First-principles data

crystal	functional	remark	rate constant k(25 °C) per path for hops along the step's lower edge [s⁻¹]	rate constant k(100 °C) per path for hops along the step's lower edge [s⁻¹]	rate constant k(250 °C) per path for hops along the step's lower edge [s⁻¹]	rate constant k(400 °C) per path for hops along the step's lower edge [s⁻¹]
adsorbed Ag monomer at a type-B step (triangular microfacet) on Au(111)	transition-state theory on PBEsol with r2SCAN+rVV10's prefactor	the same calculation in r2SCAN+rVV10 missed its lab check on barriers	1.3e+07	1.3e+08	2e+09	8.8e+09
isolated Pt adatom at the A step of stepped Ni(111) (square microfacet)	transition-state theory on r2SCAN+rVV10 with RPBE's prefactor	this method missed its lab check on barriers	62	8400	2.3e+06	5.1e+07
single Al adatom at a close-packed step of fcc Co(100)	transition-state theory on RPBE	the same calculation in r2SCAN+rVV10 missed its lab check on barriers	1.9e+07	2.3e+08	3.9e+09	1.9e+10
adsorbed Sn monomer at a type-B step (triangular microfacet) on Ag(111)	transition-state theory on RPBE with r2SCAN+rVV10's prefactor	the same calculation in r2SCAN+rVV10 missed its lab check on barriers; the adatom is metastable, as it's lower once it enters or rearranges the surface	4.9e+07	4e+08	4.3e+09	1.6e+10
single Hf adatom at a close-packed step on vicinal Ir(100)	transition-state theory on r2SCAN+rVV10	this method missed its lab check on barriers	0.55	200	160000	6.6e+06